aqueous [YF6]³⁻, octahedral, singlet
functional: B3LYP-D4/C-PCM with no outer waters
Y-F distance: 2.204 Å